## Pd-doped Rh(110) (one substitutional dopant, site 4.0 Å below the surface)
rev-vdW-DF2 results
remark: this method missed its lab check on pure metals
E_sub (Pd replacing Rh, solid Pd and Rh as references): 0.28 eV
segregation energy relative to the equivalent site 5.2 Å below the surface (negative if this site is favored): -0.01 eV

## Sn_Si defect 3.4 Å beneath the Si/Ti-terminated (210) surface of TiSi, axes b < c < a
RPBE on rescaled rev-vdW-DF2 geometries results
remark: the same calculation in rev-vdW-DF2 missed its lab check on pure metals
energy to substitute tin for silicon, with solid α-tin and solid silicon as reservoirs: 2.15 eV
segregation energy relative to the equivalent site 5.0 Å below the surface (negative if this site is favored): 0.11 eV